[Boltzmann equation in r2SCAN+U] α-NaFeO₂ [R3̄m], temperature: 300: average phonon linewidth-to-frequency ratio at 300 K from the Boltzmann transport equation with r2SCAN+U = 2.42 %, coherence fraction κ_C/κ_L at 300 K (r2SCAN+U, BTE) = 1.94 %
[r2SCAN+U] ZnFeO₂ [Fdd2]: ΔH_f = -1.5 eV per atom
[hybrid DFT (HSE06)] ordered RbBr₀.₅Cl₂.₅ [R3̄m]: calculated energy gap = 3.5 eV
[DFT (r2SCAN)] Na₂Mg₂Al(PO₄)₃ [Iba2]: ε_∞ = 2.68, min. optical phonon freq. = 66 1/cm, max. Gamma-point phonon frequency (incl. LO/TO splitting) = 1177 1/cm, Pekar factor 1/ε_∞ − 1/ε_0 = 0.290
[r2SCAN+rVV10] Ag3CdIn4 [P1], (221) surface: surface energy γ = 0.8 J/m2
[DFT (r2SCAN)] FeZn₃ [P6₃/mmc]: cell volume per atom = 13 Å³ per atom
[r2SCANh] LiMg4ReC4 [Pmmn]: ΔH_f = 0.1 eV per atom
[DFT (r2SCAN)] Cs2NaFeF6 [Fm-3m], (111) surface, another cut (remark: may be polar): surface energy γ = 0.7 J/m2
[DFT (r2SCAN)] Li₅AgTa₂Te₈ [P4̄2m]: net spin moment = 0.0 Bohr magnetons per atom
[DFT (r2SCAN)] Hf3NiO [Cmcm], (130) surface, no spin: electron work function = 3.8 eV
[r2SCAN+U] Li₂CrO₃ [C2/c]: B_0 = 93 GPa
[r2SCAN+D4] ZrNbTe [P4/nmm]: B_0 = 52 GPa
[r2SCAN+D4] Y2TaC2 [P-3m1], (10-13) surface: surface energy γ = 1.3 J/m2
[DFT (r2SCAN)] RaPo [Fm-3m]: cell volume per atom = 51 Å³ per atom
[hybrid DFT (HSE06)] GaSiCN [P3m1]: ΔH_f = -0.5 eV per atom
[r2SCAN+rVV10] GeSiHI [P3m1]: net spin moment = 0.0 Bohr magnetons per atom